Simulation summary

tetragonal IrZn₈ in I4/mmm, (100) slab, 4.1 Å thick layer / HISS / density of states within about 0.2 eV of the Fermi level: 0.297 states/eV per atom
Pd3AuZn4 in P4/mmm, (110) surface, 4.1 Å film / vdW-DF2 (remark: doubtful) / density of states within about 0.2 eV of the Fermi level: 0.314 states/eV per atom
D019 MoIr₃, (10-10) slab, 14.2 Å thick layer / HSE / density of states within about 0.2 eV of the Fermi level: 0.546 states/eV per atom
Zr2Ti2VN5 in I4mm, (110) surface, 6.5 Å film / HSE / density of states within about 0.2 eV of the Fermi level: 0.273 states/eV per atom
LaRhCuZn in R3m, (11-20) surface, 4.3 Å film / MS-PBEl (remark: doubtful) / density of states within about 0.2 eV of the Fermi level: 0.602 states/eV per atom
Sc5Si2Te2, (001) film, about 11 Å thick (on the ordered crystal's own axes), with La for the outermost Sc / r²SCAN / density of states within about 0.2 eV of the Fermi level: 0.853 states/eV per atom
trigonal Ta₄Nb₅ in P-3m1, (10-10) slab, 12.0 Å thick layer / HISS / density of states within about 0.2 eV of the Fermi level: 1.020 states/eV per atom
tetragonal RhZn₈ in I4/mmm, (110) slab, 11.5 Å thick layer / GGA-PBEsol (remark: doubtful) / density of states within about 0.2 eV of the Fermi level: 0.340 states/eV per atom
RuIr₂Co₂, film with its surfaces parallel to the (0001) planes, about 10 Å thick, orientation given in the ordered crystal's axes, with rhodium in place of the outermost iridium / HSE / density of states within about 0.2 eV of the Fermi level: 0.376 states/eV per atom / spin polarisation near the Fermi level: -33.07 % / largest spin moment on one atom: 2.334 μB
lacunar spinel Ti₄GaS₈, (001) slab, 14.8 Å thick layer / GGA-PBEsol / density of states within about 0.2 eV of the Fermi level: 0.638 states/eV per atom
monoclinic Mo₅Ag in C2/m / GGA-PBEsol / density of states within about 0.2 eV of the Fermi level: 0.649 states/eV per atom / shear modulus (Hill average): 95.18 GPa / Young's modulus (Hill average): 253.4 GPa / Poisson's ratio (Hill average): 0.331 / longitudinal speed of sound in a polycrystal: 6.003 km/s / transverse speed of sound in a polycrystal: 3.015 km/s
BaPtIn3 in P4/nmm, (100) surface, 7.2 Å film / vdW-DF3-opt1 / density of states within about 0.2 eV of the Fermi level: 0.718 states/eV per atom